compound & system & functional & net spin moment of the cell [μB] & largest spin moment on one atom [μB] \\
\hline
wurtzite MgTe & Ge$_{\mathrm{Te}}$ center, substitution level 1/18 & LDA & 2 & 0.289 \\